Computed values

F6NaW [No. 12] | r2SCAN+U | volume: 17 Å3/atom
AtCsO8S2 [No. 12] | r2SCAN shifted to the HSE06 gap | optical absorption edge at 1 μm⁻¹ (direct transitions only): 4.38 eV | theoretical absorption threshold measured from the band-gap energy: 0.42 eV | optical absorption edge at 10 μm⁻¹ (direct transitions only): 4.63 eV | optical absorption coefficient for vertical transitions at a wavelength of 589 nm: 0.00 per μm | ideal PCE at 0.5 μm absorber thickness (direct transitions only): 0.0 %
GaSn2Y [No. 139] | r²SCAN | modulus of rigidity: 36.5 GPa | elastic modulus (E): 92.3 GPa | Poisson's ratio: 0.27 | mass per unit volume: 6.96 g/cm3 | K: 65.5 GPa | A^U: 0.59
Au7Sn3 [C2/m] | r²SCAN | avg. Bader vol. (Au): 21.1 Å³ | avg. Bader vol. (Sn): 18.9 Å³
FeNaS3V [No. 11] | r²SCAN | volume: 20 Å3/atom
Sr2Au6AlSi [R-3m] | r²SCAN | Drude plasma frequency: 4.50 eV | vF,rms: 7.48 ×10⁵ m/s | resistivity–mean free path product (ρλ): 19.0 ×10⁻¹⁶ Ω m² | plasma frequency along the direction where it is lowest: 3.46 eV | ωp,max: 4.93 eV | resistivity–mean free path product along the best axis: 16.3 ×10⁻¹⁶ Ω m²
Ag4SnZn [No. 123] | r²SCAN | density of states at the Fermi energy including spin-orbit interaction: 0.25 per eV per atom
KAcCu2H6 [C2/c] | r²SCAN | Cu 3d PDOS per atom integrated over occupied states: 9.7 | centre of gravity of the occupied Cu 3d states with respect to the top of the valence band: -2.41 eV | H 1s PDOS per atom integrated over occupied states: 1.3 | centre of gravity of the occupied H 1s states with respect to the top of the valence band: -3.61 eV
La3Zn2As6 [C2/m] | r²SCAN | volume: 23 Å3/atom
C18H10F6 [P-1] | r2SCAN+rVV10 | density-of-states mass of conduction electrons: 2.4 mₑ | conduction-band effective DOS at 300 K: 9.4e+19 cm⁻³ | ΔE to next CB: 1.39 eV | mh*: 0.50 mₑ | valence-band density-of-states effective mass: 2.3 mₑ | effective density of states in the valence band at 300 K: 9e+19 cm⁻³
C10H20O6 [No. 4] | r2SCAN+rVV10 | C 2p PDOS per atom integrated over occupied states: 2.8 | centre of gravity of the occupied C 2p states with respect to the top of the valence band: -4.45 eV | H 1s PDOS per atom integrated over occupied states: 0.7 | centre of gravity of the occupied H 1s states with respect to the top of the valence band: -4.97 eV | O 2p PDOS per atom integrated over occupied states: 4.7 | centre of gravity of the occupied O 2p states with respect to the top of the valence band: -3.50 eV
Ti4Ru5Ga [P4/mmm] | r²SCAN | Ga 4p PDOS per atom integrated over occupied states: 2.2 | occupied Ga 4p band centre relative to EF: -3.75 eV
KRhO2 [R-3m] | r²SCAN | electron effective mass m*: 1.30 mₑ
C3H3KN10O2 [No. 2] | r2SCAN+rVV10 | N 2p PDOS per atom integrated over occupied states: 3.1 | centre of gravity of the occupied N 2p states with respect to the top of the valence band: -5.04 eV | H 1s PDOS per atom integrated over occupied states: 0.4 | centre of gravity of the occupied H 1s states with respect to the top of the valence band: -7.51 eV
HfPSe [No. 129] | r2SCAN+rVV10 | reflectance at a wavelength of 450 nm: 34 % | reflectance at a wavelength of 550 nm: 31 % | reflectance at a wavelength of 633 nm: 34 % | reflectance at a wavelength of 650 nm: 35 %
La2Rh3Au4 [Fmmm] | r²SCAN | Js: 0.089 T | degree of spin polarisation at the Fermi energy: -37 %